First-principles data

| formula | symmetry | system | theory | harmonic mean of the directional hole effective masses [mₑ] | elastic strain energy [meV per atom] | half-trace of the in-plane stress tensor (compression negative) [GPa] |
|---|---|---|---|---|---|---|
| Sr3HfTiO7 | I4mm | ε_biax = -1% in the (110) plane | PBEsol | 1.393 | 2.675 | -2.963 |